- HfTiCr₆C₄N₄ (space group P1̄): r2SCAN+rVV10 (remark: doubtful: it includes the strain energy of another functional's geometry) ΔE_mix vs. C2/m HfCr₃C₂N₂ and C2/m TiCr₃C₂N₂ 6.386 meV per atom
- ZrPd₂Al₅(100) surface (space group I4/mmm), 6.1 Å slab: PBEsol (remark: doubtful) density of electronic states g(E) within roughly 0.2 eV on either side of the Fermi level 0.494 states/eV per atom
- W₂C (space group Pbcn), tungsten-site molybdenum (MoW), 1 out of 16: PBEsol density of electronic states g(E) within roughly 0.4 eV on either side of the Fermi level 0.482 states/eV per atom
- Hf4GaGeC2 (space group P-6m2), (11-20) surface, 4.9 Å film: HSE06 (remark: doubtful: it includes the strain energy of another functional's geometry) surface formation energy 2.4 J/m²